First-principles data

With LAK ΔSCF on r²SCAN geometries, we obtain for a hydroxyl's O at interstitial H (charge -1; with two electrons trapped on metals) in a-GaZnO (Ga:Zn = 1:2) (remark: a learned potential made the glass; some sites may ionize in a larger cell; some sites aren't minima in HSE06; most sites include a lasting rearrangement of the glass; most sites are probably less stable than at charge +1) a site-to-site variation (1σ) in the O 1s core-level shift across 32 sites of 0.56 eV.